First-principles data

We ran r2SCAN meta-GGA on trigonal Sc<sub>2</sub>TaC<sub>2</sub> (P-3m1) and found that its formation energy is -0.77 eV/atom.
When the orthorhombic Mg<sub>2</sub>InSbN<sub>4</sub>(010) surface (Pmn2<sub>1</sub>) is calculated with r2SCAN meta-GGA, the surface energy is 1.21 J/m2.